Simulation summary

Q: What does vdW-DF2 give for triclinic CuS2O7 (P-1) (same cell size and shape as CdS2O7)?
A: The net moment is 0.10 μB/atom.

Task: estimate the PBEsol result for monoclinic Co6CuAu (P2/m).
Answer: net moment 1.23 μB/atom

Task: estimate the r²SCAN+rVV10 result for tetragonal CsVSb (P4/nmm).
Answer: net moment 0.00 μB/atom

Task: estimate the BLYP result for hexagonal HfFe6Ge6 (P6/mmm).
Answer: net moment 0.73 μB/atom

Task: estimate the rev-vdW-DF2 result for triclinic CuAs2O6 (P-1) (-1.6% [010] uniaxial strain).
Answer: net moment 0.11 μB/atom

Q: What does BEEF-vdW give for monoclinic Pd3CoPtNi5 (Pm) ((001)-plane biaxial strain: +1.5%)?
A: The net moment is 0.65 μB/atom.

Task: estimate the PBEsol result for tetragonal PtPd3Fe4 (I4/mmm) (alternating spin-up and spin-down (110) planes).
Answer: net moment 0.00 μB/atom

Task: estimate the HSE06 result for trigonal NaFeO6I (P312) (at a pressure of 5 GPa).
Answer: net moment 0.22 μB/atom

Q: What does PBEsol give for UCo2 (Fd-3m)?
A: The net moment is 0.20 μB/atom.

Q: What does LDA (VWN) give for cubic Mn2Ir (Fd-3m)?
A: The net moment is 0.47 μB/atom.

Q: What does r2SCAN give for tetragonal Cs2OsCl2Br4 (I4/mmm)?
A: The net moment is 0.22 μB/atom.

Q: What does PBEsol+SOC give for tetragonal CoCuO4 (I4_1md)?
A: The net moment is 0.31 μB/atom.

Q: What does PBEsol give for orthorhombic Gd3Si7 (Cmmm)?
A: The net moment is 2.08 μB/atom.

Task: estimate the LDA result for tetragonal GaMnIr2 (P4/mmm) (↑↑↓ spin order).
Answer: net moment 0.33 μB/atom

Q: What does HSE06 give for hexagonal Ni3In?
A: The net moment is 0.39 μB/atom.

Task: estimate the HSE06 result for MnWC2 (P63/mmc) (on the lattice of MnWN2).
Answer: net moment 0.75 μB/atom